First-principles data

Within transition-state theory with Eckart tunneling on PW6B95-D3(BJ)//ωB97X-D3(BJ), the silyl-transfer reaction SiH3N(CH3)2 + Si2H6 → CH3N(CH3)SiH2SiH3 + SiH4 in the gas phase (remark: not checked against measurements) is found to have a log₁₀ of the second-order rate constant (cm³ molecule⁻¹ s⁻¹) in the infinite-pressure limit at 100 °C of -44.3, a log₁₀ of the second-order rate constant (cm³ molecule⁻¹ s⁻¹) in the infinite-pressure limit at 200 °C of -38.2, a log₁₀ of the second-order rate constant (cm³ molecule⁻¹ s⁻¹) in the infinite-pressure limit at 300 °C of -34.2 and a log₁₀ of the second-order rate constant (cm³ molecule⁻¹ s⁻¹) in the infinite-pressure limit at 400 °C of -31.3.
An In atom (bonded to 6 O; 3.09 Å from the defect) at interstitial H (charge +1; as a hydroxyl; nearest metals In at 2.5 Å, In at 2.7 Å, In at 2.8 Å, In at 2.8 Å and In at 2.9 Å) in amorphous In-Zn oxide (In:Zn = 5:1) was studied in LAK on r²SCAN geometries (remark: such values missed their lab check, which had only other elements; a learned potential made the glass), where its ¹¹⁵In NQCC (C_Q) equals -176 MHz.